clean anatase TiO<sub>2</sub>(101), F atom (in F3Si; bonded to Si; one of 2 alike) of reacted SiF4 (split into F3Si (on O and Ti) and F (on Ti)), at a coverage of 0.86/nm² by HSE06 ΔSCF on r2SCAN+rVV10 geometries (remark: not checked against measurements; other products may be lower) → chemical shift ΔE<sub>b</sub> of the fluorine 1s binding energy relative to fluorine bonded to silicon in SiF<sub>4</sub> vapour -2.04 eV
clean NiSi(010) (Pnma setting, b the shortest axis), F atom (bonded to Si of the surface; one of 3 alike) of reacted ClF3 (split into Cl (on Si) and 3 × F (on Si)), at a coverage of 0.89/nm² by PBEsol ΔSCF on r2SCAN+rVV10 geometries (remark: not checked against measurements; the thin slab distorts; the surface is metastable, as it has a lower form; other products may be lower) → ΔE<sub>B</sub>(F 1s) + Φ(adsorbate-free surface), relative to the average over 3 F bonded to Cl in gaseous ClF<sub>3</sub> -3.59 eV
β-Si3N4(0001) with 6.0 NH2 and 6.0 NH per nm², F atom (in ClF, which has no bond to the surface; bonded to Cl; accepting an H bond from N) of reacted ClF3 (split into ClF2 (with no bond to the surface) and F (on N)), coverage 0.67 per nm² by r2SCAN ΔSCF on r2SCAN+rVV10 geometries (remark: not checked against measurements; other products may be lower; less sure, as electrons probably drifted into a level that the hole pulls down) → core-level F 1s binding-energy shift relative to F bonded to Cl in gaseous ClF<sub>3</sub>, a mean over 3 such atoms -4.68 eV, screening contribution to the F 1s CLS with respect to F bonded to Cl in ClF<sub>3</sub>(g), averaged over 3 such reference atoms -1.54 eV
bare amorphous HfO2, F atom (bonded to Hf of the surface) of reacted HF (split into F (on Hf) and H (on O)), coverage 0.84 per nm² by r2SCAN ΔSCF on r2SCAN+rVV10 geometries (remark: not checked against measurements; one small patch, and a learned potential made the glass; other products may be lower) → chemical shift ΔE<sub>b</sub> of the fluorine 1s binding energy relative to fluorine bonded to hydrogen in HF vapour -4.68 eV, initial-state component of the F 1s binding energy shift with respect to F bound to H in gaseous HF -1.09 eV, final-state relaxation contribution to the F 1s chemical shift from fluorine bonded to hydrogen in the free HF molecule -3.59 eV
bare Pd(111) slab, F atom (bonded to 3 Pd of the surface) of the adsorbed product of the step WF6 → WF5* + F*, at a coverage of 0.95/nm² by PBEsol ΔSCF on r2SCAN+rVV10 geometries (remark: not checked against measurements; the product may have lower forms) → F 1s BE shift (after adding the work function of the surface without adsorbates, reference: F attached to W in WF<sub>6</sub> vapor) -5.84 eV
Si(100)-(2×1) with two H atoms per dimer, one at each end, F atom (bonded to Si of the surface) of reacted hexafluorobutadiene (split into C4F5 (on Si) and F (on Si)), at a coverage of 0.85/nm² by r2SCAN ΔSCF on r2SCAN+rVV10 geometries (remark: not checked against measurements; other products may be lower) → core-level F 1s binding-energy shift relative to F bonded to C in gaseous C<sub>4</sub>F<sub>6</sub>, F-C 1.35 Å -3.21 eV, initial-state part of the F 1s shift (relative to F bonded to C in gaseous C4F6, F-C 1.35 Å) -1.23 eV, final-state (screening) part of the F 1s shift (relative to F bonded to C in gaseous C4F6, F-C 1.35 Å) -1.98 eV
bare W(110) slab, F atom (in CF; bonded to C) of reacted CF3 (split into CF (on W) and 2 × F (on W)), at a coverage of 0.88/nm² by r2SCAN ΔSCF on r2SCAN+rVV10 geometries (remark: not checked against measurements; other products may be lower) → F 1s BE shift (after adding the work function of the surface without adsorbates, reference: F attached to H in HF vapor) -4.31 eV, F 1s BE shift, initial-state part (adsorbate-free surface WF added, reference: F bonded to H in gas-phase HF) 0.77 eV, F 1s BE shift due to final-state effects, referenced to F bound to H in HF vapor (WF of the adsorbate-free surface added to the BE) -5.08 eV